First-principles data

RhVNb (space group No. 74) by DFT (r2SCAN) -> permittivity at 633 nm (ε1) 0.95, permittivity at 633 nm (ε2) 35
Cu2RhLa (space group No. 59) by DFT (r2SCAN) -> permittivity at 633 nm (ε1) 0.40, permittivity at 633 nm (ε2) 19
SnGaRh2Ca (space group No. 129) by DFT (r2SCAN) -> permittivity at 633 nm (ε1) -4.8, permittivity at 633 nm (ε2) 17
NiZr2Si3 (space group No. 69) by DFT (r2SCAN) -> permittivity at 633 nm (ε1) 8.1, permittivity at 633 nm (ε2) 22
Cu4Nd3Ge4 (space group No. 71) by DFT (r2SCAN) -> permittivity at 633 nm (ε1) 6.3, permittivity at 633 nm (ε2) 16
Al2Fe9Nb (space group No. 123) by DFT (r2SCAN) -> permittivity at 633 nm (ε1) -4.1, permittivity at 633 nm (ε2) 33
OsZrAs (space group No. 189) by DFT (r2SCAN) -> permittivity at 633 nm (ε1) 11, permittivity at 633 nm (ε2) 21
Ta4Mn3Ru (space group Pmmm) by DFT (r2SCAN) -> permittivity at 633 nm (ε1) 20, permittivity at 633 nm (ε2) 31
Mg3In4Bi5 (space group C2/m) by r2SCAN+rVV10 -> permittivity at 633 nm (ε1) -8.4, permittivity at 633 nm (ε2) 29
Mg3RuAg2In3 (space group P-62m) by DFT (r2SCAN) -> permittivity at 633 nm (ε1) -2.4, permittivity at 633 nm (ε2) 20
Al2GaTi2 (space group No. 83) by DFT (r2SCAN) -> permittivity at 633 nm (ε1) 0.95, permittivity at 633 nm (ε2) 19
Hf2AuSi2 (space group P4/mbm) by DFT (r2SCAN) -> permittivity at 633 nm (ε1) 8.1, permittivity at 633 nm (ε2) 23
Pa7Tl (space group Fm-3m) by DFT (r2SCAN) -> permittivity at 633 nm (ε1) -17, permittivity at 633 nm (ε2) 37
Zn2AuRh (space group No. 123) by DFT (r2SCAN) -> permittivity at 633 nm (ε1) 0.13, permittivity at 633 nm (ε2) 16
BiGa (space group No. 69) by r2SCAN+rVV10 -> permittivity at 633 nm (ε1) -34, permittivity at 633 nm (ε2) 32
In2AgMg4 (space group No. 65) by DFT (r2SCAN) -> permittivity at 633 nm (ε1) -18, permittivity at 633 nm (ε2) 22